First-principles data

[rev-vdW-DF2] (10-10) face of AlN whose topmost Al atoms each carry one NH2 and whose topmost N atoms each carry one H, band of the rock of NH2 bonded to Al (6 modes per cell) at the reacting site before the step N-H* + HfCl4 → N-HfCl3* + HCl, 0.9 nm² cell: harmonic vibrational frequency (intensity-weighted average) = 728 cm-1
[r²SCAN molecular dynamics] single-layer MoS2 nanosheet, one impact of a neutral 25 eV Kr atom, incident along the normal, on a line that passes 1.44 Å from S at the top and 1.89 Å from S at the top, slab at 0 K, at the moment of the greatest force on the projectile (remark: one trajectory, not a mean): force felt by the impacting particle = 14.9 eV/Å, instantaneous distance of the projectile from the nearest sulfur atom = 2.07 Å, depth z of the projectile (z = 0 at the topmost host atom, z > 0 below) = -0.97 Å, projectile kinetic energy = 12.89 eV